DFT results

PBE0 predicts that the magnesium gold fluoride MgAu₂F₈ (C2/m, No. 12) (-1.5% equibiaxial strain in (001)) has a computed band gap of 4.5 eV.

DFT (r2SCAN) predicts that Pd₄InGaAl₄ intermetallic (C2/m, No. 12) (-1% [001] uniaxial strain) has a longest Ga bond length in the first coordination shell of 2.602 Å and an average transverse strain of 0.308 %.

hybrid DFT (HSE06) predicts that Nb₂TiMo intermetallic (Cmm2, No. 35) (remark: doubtful: it includes the strain energy of another functional's geometry) has a formation energy of 0.0 eV atom⁻¹.

DFT (PBEsol) predicts that Al3PAsSb (P3m1) (remark: doubtful) has a mean electronic dielectric constant ε_∞ of 10.18 and a long-wavelength refractive index n_∞ averaged over polarisation directions of 3.191.